* calcium nitride fluoride (Ca2NF) [I4_1/amd]: r2SCAN mean Bader basin volume V_Bader of Ca 12.7 Å^3, mean Bader basin volume V_Bader of N 20.5 Å^3, mean Bader basin volume V_Bader of F 15.3 Å^3
* PdAuAl [P-1]: r2SCAN mean Bader basin volume V_Bader of Pd 18.9 Å^3, mean Bader basin volume V_Bader of Au 21.1 Å^3, mean Bader basin volume V_Bader of Al 6.5 Å^3
* AlAsS4 [I222]: r2SCAN+rVV10 mean Bader basin volume V_Bader of Al 5.3 Å^3, mean Bader basin volume V_Bader of As 14.1 Å^3, mean Bader basin volume V_Bader of S 33.5 Å^3
* TiTlF5 [Imma]: r2SCAN mean Bader basin volume V_Bader of Tl 29.6 Å^3, mean Bader basin volume V_Bader of Ti 6.5 Å^3, mean Bader basin volume V_Bader of F 15.7 Å^3